First-principles data

Within CHGNet 0.3.0+D3(BJ) (machine-learned potential), C6H5I2N (P212121) (-1% biaxial strain parallel to (010)) is found to have an E_strained − E_unstrained of 0.095 meV per atom and a direction-averaged in-plane stress σip (positive for tension) of -0.104 GPa.
Li3MgRu4Zn4 (Cm) was studied in OFR2, where its electronic DOS in a window of about ±0.4 eV centered on the Fermi energy equals 0.502 states/eV per atom.
Within r²SCAN, TiRuNiSi3 (Pm) is found to have a V/N of 13.0 Å³ per atom.
Within HSE, Rb4O8ICl3 (Imm2) (+1% uniaxial strain along [010]) is found to have a calculated Eg (direct) of 3.109 eV.